| Compound | System | Theory | Effective coordination number of Al | Mean bond length of Al [Å] | Effective coordination number of Hf | Mean bond length of Hf [Å] | Effective coordination number of Zr | Mean bond length of Zr [Å] |
|---|---|---|---|---|---|---|---|---|
| Hf0.5Zr0.5O2 + 6.25 at.% Al (cation basis), orthorhombic Pbca, antipolar, with 1.56% of O sites empty to balance the dopant charge | coherent with the (001) plane of the polar phase at +1% biaxial strain, in its own most stable orientation, one SQS supercell (Hf15Zr15Al2O63) | r2SCAN+rVV10 | 4.8 | 1.912 | 6.8 | 2.138 | 6.6 | 2.147 |